CaZrCu2 (P4/mmm), V_{Cu}^{0} defect, 32 atoms per supercell by PBEsol => D(E) averaged from about 0.4 eV below to about 0.4 eV above EF 0.818 states/eV per atom
Nb2Mo2S7Se (P3m1), V_{S}^{0} defect (site 7 of 7), 36-atom supercell, referenced to the pure elements by r2SCAN+D3(BJ) => E_form 3.0 eV
Cs2TlSb (Imm2), (100) face, film thickness 13.8 Å by PBEsol+D3(BJ) (remark: doubtful: it includes the strain energy of another functional's geometry) => surface energy σ 0.5 J m⁻²
NdBr3 (Cmcm), sheet, 2 layers by HSE06+D3(BJ) => CBM depth below vacuum 4.9 eV
NiAuSnSb (P3m1), (11-20) face, film thickness 10.3 Å by r²SCAN => surface energy σ 0.8 J m⁻²
Pb4S3Se (Pmmn), (100) face, film thickness 6.3 Å by PET-OMAD-S (machine-learned potential) => surface energy σ 0.7 J m⁻²
Nb3B2 (P4/mbm), (101) face, film thickness 4.3 Å by r2SCAN+SOC => D(E) averaged from about 0.2 eV below to about 0.2 eV above EF 0.620 states/eV per atom
Y2SbTe (P4/mmm), (110) face, film thickness 12.2 Å by HSE06 (remark: doubtful: it includes the strain energy of another functional's geometry) => surface energy σ 0.5 J m⁻²
V5Cr4Ni (P4/mmm), (110) face, film thickness 4.1 Å by HSE06 => workfunction 4.6 eV
VPtAl2 (P4/mmm), Au substituting for Pt, 1 in 8 by r²SCAN => lattice constant a 3.990 angstrom, unit cell dimension c 3.579 angstrom, mean dopant-site bond length (CN = 12) 2.752 angstrom, relative change in volume per atom 0.576 %
Zr3NbCu2 (P4/mmm), W_{Nb} defect, 1-in-4 replacement by PET-MAD-S 1.6 (machine-learned potential) => substitution energy 0.1 eV
HfNbTi2C4 (Cm), (010) face, film thickness 7.8 Å by rev-vdW-DF2 => computed energy band gap 0.0 eV
PbCdOCl2 (P21/c), V_{Cl}^{0} defect (2-fold site), 40 atoms per supercell by HSE06 => computed width of the largest electronic gap close to EF 2.529 eV, computed gap between the highest occupied and lowest unoccupied levels 1.095 eV, total spin magnetic moment of the cell 1 μB, maximum atom-resolved spin moment 0.116 μB
Ge2O3, neutral Ge vacancy (3-fold site) in a sheet, 30-atom cell by PBEsol (remark: doubtful) => E_vac − E_VBM 6.2 eV
YAg6Al4 (P-6m2), Au substituting for Ag (11-fold site), 1 in 18 by AM05 (remark: doubtful: it includes the strain energy of another functional's geometry) => substitution energy -0.7 eV
Co4RhNiAl6 (Imm2) by PET-OMat-S (machine-learned potential) => isotropic shear modulus μ (Hill approximation) 76.21 GPa, isotropic Young's modulus in the Voigt–Reuss–Hill (VRH) scheme 199.1 GPa, max. Γ phonon freq. (computed cell) 380.6 1/cm, E_mix (ref. Rh5NiAl6 and Co5NiAl6, both Immm) 10.95 meV/atom, Poisson's ratio (Hill) 0.306, longitudinal wave velocity of the polycrystalline aggregate 6.515 km/s